CuAsO4 [C2/m, no. 12] / r2SCAN+rVV10 / mh at 18° to [001] 2.4 m0 / effective hole mass parallel to b 2.7 m0 / mh at 18° to the (100) plane normal 12 m0
PbScInCl6 [P312, no. 149] / r2SCAN+rVV10 / valence-band hole effective mass within the ab plane 1.5 m0 / mh* along c 6.2 m0
Zr(IO3)4 [P4/n] / r2SCAN+rVV10 / valence-band hole effective mass within the ab plane 12 m0 / mh* along c 2.9 m0
Li3Nb7O19 [P63/m] / r2SCAN meta-GGA / valence-band hole effective mass within the ab plane 2.0 m0 / mh* along c 24 m0